Simulation summary

compound	system	theory	remark	result
indium zinc oxide (amorphous, 2 In per 1 Zn)	O atom (bonded to 3 In and 1 Zn at 2.07 to 2.37 Å), defect-free, quenched sample 8	DFT (r2SCAN)	such values missed their lab check; a learned potential made the glass	quadrupole coupling C_Q of ¹⁷O -2.65 MHz; field-gradient asymmetry η 0.41
In-Ga-Zn oxide (amorphous, 2:1:3 metal atomic ratio)	O atom (bonded to 3 Zn; 3.03 Å from the defect) at an O vacancy holding one H (charge -1; as H on metal; the missing O was bonded to 2 In and 2 Zn; nearest metals Zn at 1.5 Å, In at 1.7 Å, Zn at 2.1 Å, In at 2.5 Å and In at 3.5 Å)	DFT (r2SCAN)	such values missed their lab check; a learned potential made the glass; it may ionize in a larger cell; metals trap two of the electrons, and in HSE06 such forms are almost never as stable as charge +1	quadrupole coupling C_Q of ¹⁷O 4.63 MHz; field-gradient asymmetry η 0.43
indium gallium oxide (amorphous, 2 In per 1 Ga)	O atom (bonded to 2 In and 1 Ga at 1.84 to 2.13 Å), defect-free, quenched sample 3	DFT (r2SCAN)	such values missed their lab check; a learned potential made the glass	quadrupole coupling C_Q of ¹⁷O 3.03 MHz; field-gradient asymmetry η 0.52
amorphous-phase Ga<sub>2</sub>O<sub>3</sub>	O atom (neighbours Ga at 1.80 Å (which has 4 O), Ga at 1.83 Å (4 O); 2.9 Å from the defect) at an O vacancy holding two H (charge 0; as two H on metals; the missing O was bonded to 3 Ga; nearest metals Ga at 1.7 Å, Ga at 2.1 Å, Ga at 2.9 Å, Ga at 3.2 Å and Ga at 3.5 Å)	HSE06 on r2SCAN geometries	such values missed their lab check; a learned potential made the glass	quadrupole coupling C_Q of ¹⁷O 5.65 MHz; field-gradient asymmetry η 0.75
gallium zinc oxide (amorphous, 2 Ga per 1 Zn)	O atom (bonded to 2 Ga; 2.53 Å from the defect) at an O vacancy (charge 0; the missing O was bonded to 2 Ga and 1 Zn; nearest metals Ga at 1.2 Å, Ga at 1.5 Å, Zn at 2.7 Å, Ga at 3.5 Å and Zn at 3.6 Å)	LAK on r2SCAN geometries	such values missed their lab check; a learned potential made the glass; includes a lasting rearrangement of the glass; the sign means little, as η is near 1	quadrupole coupling C_Q of ¹⁷O -4.58 MHz
In-Ga-Zn oxide (amorphous, 2:3:1 metal atomic ratio)	O atom (bonded to 2 In, 1 Ga and 1 Zn; 3.58 Å from the defect) at interstitial H (charge +1; as a hydroxyl; nearest metals Ga at 2.5 Å, Zn at 2.6 Å, Zn at 2.8 Å, In at 2.9 Å and In at 2.9 Å)	LAK on r2SCAN geometries	such values missed their lab check; a learned potential made the glass	quadrupole coupling C_Q of ¹⁷O -2.09 MHz
In-Ga-Zn oxide (amorphous, 3:2:1 metal atomic ratio)	O atom (neighbours Ga at 1.81 Å (which has 4 O), In at 2.14 Å (6 O), In at 2.21 Å (5 O); 3.12 Å from the defect) at an O vacancy (charge 0; the missing O was bonded to 1 In, 1 Ga and 2 Zn; nearest metals Ga at 1.7 Å, Zn at 2.0 Å, In at 2.4 Å, Zn at 2.5 Å and Ga at 3.2 Å)	DFT (r2SCAN)	such values missed their lab check; a learned potential made the glass	quadrupole coupling C_Q of ¹⁷O 5.31 MHz; field-gradient asymmetry η 0.82
gallium zinc oxide (amorphous, 1 Ga per 1 Zn)	O atom (bonded to 3 Ga; 2.90 Å from the defect) at an O vacancy (charge +2; the missing O was bonded to 1 Ga and 2 Zn; nearest metals Zn at 2.5 Å, Zn at 2.5 Å, Ga at 2.8 Å, Ga at 3.1 Å and Ga at 3.4 Å)	HSE06 on r2SCAN geometries	such values missed their lab check; a learned potential made the glass; includes a lasting rearrangement of the glass	quadrupole coupling C_Q of ¹⁷O 5.29 MHz
indium gallium oxide (amorphous, 1 In per 5 Ga)	O atom (bonded to 1 In and 2 Ga at 1.82 to 2.38 Å), defect-free, quenched sample 4	DFT (r2SCAN)	such values missed their lab check; a learned potential made the glass	quadrupole coupling C_Q of ¹⁷O -4.76 MHz; field-gradient asymmetry η 0.88
indium gallium oxide (amorphous, 1 In per 2 Ga)	O atom (bonded to 1 In and 2 Ga; 3.52 Å from the defect) at an O vacancy holding one H (charge -1; as H on metal; the missing O was bonded to 3 Ga; nearest metals Ga at 2.0 Å, Ga at 2.0 Å, Ga at 2.6 Å, In at 3.2 Å and Ga at 3.3 Å)	HSE06 on r2SCAN geometries	such values missed their lab check; a learned potential made the glass; metals trap two of the electrons, and in HSE06 such forms are almost never as stable as charge +1	quadrupole coupling C_Q of ¹⁷O 6.32 MHz
amorphous Ga-Zn oxide (Ga:Zn = 1:2)	O atom (bonded to 4 Zn; 2.96 Å from the defect) at an O vacancy (charge +2; the missing O was bonded to 4 Zn; nearest metals Zn at 1.9 Å, Zn at 2.1 Å, Zn at 2.4 Å, Zn at 3.0 Å and Zn at 3.3 Å)	DFT (r2SCAN)	such values missed their lab check; a learned potential made the glass; the sign means little, as η is near 1	quadrupole coupling C_Q of ¹⁷O 0.78 MHz; field-gradient asymmetry η 1
amorphous InGaZnO4 (cooled at 3 K/ps)	O atom (bonded to 2 In and 1 Ga; 3.76 Å from the defect) at an O vacancy with one H 2.2 Å away (charge -1; as H on metal; the missing O was bonded to 2 Ga and 1 Zn; the metals nearest to the vacant site are Ga at 1.6 Å, Ga at 1.6 Å, Zn at 2.1 Å, Ga at 3.2 Å and Zn at 3.4 Å)	DFT (r2SCAN)	such values missed their lab check; a learned potential made the glass; metals trap two of the electrons, and in HSE06 such forms are almost never as stable as charge +1	quadrupole coupling C_Q of ¹⁷O 5.30 MHz; field-gradient asymmetry η 0.18